Simulation summary

Formula	Symmetry	Case	Theory	Position of filled surface states above the valence band edge [eV]	Isotropic surface stress f (tensile positive) [N/m]
post-perovskite MgGeO3	Cmcm	(011) surface, ending in O over O and O	r²SCAN	1.56	-2.4